DFT results

Compound	Space group	System	Theory	Remark	Result
MoCo	P4/mmm	on the lattice of MoIr	r2SCAN	-	magnetic moment 0.8 μB/atom
Pb5ZnS6	P-3m1	cell parameters taken from Pb5CdS6	HSE06	-	calculated band gap 0.8 eV
tetragonal SiS2	I-42d	-	HSE12s	-	calculated band gap 4.2 eV
Ga2I3Br	C2	-	HSE06+D3(BJ)	-	calculated band gap 2.6 eV
YOs2P2	I4/mmm	-	PET-OMat-S (machine-learned potential)	without LO-TO splitting	highest zone-center phonon 435 cm-1
InGa2Al2P5	I-4m2	-	r2SCAN	-	formation energy -0.6 eV/atom
FePt2Hg	P4/mmm	cell parameters taken from FePt2Zn	LDA (VWN)	-	magnetic moment 0.8 μB/atom
MoGeP	P4/nmm	-	r2SCAN	-	density 7.311 g/cm³; mean distance to the nearest neighbour 2.509 Å; lattice constant a 3.450 Å; lattice constant c 7.618 Å; mean distance from the Mo site to its 9 nearest neighbours 2.641 Å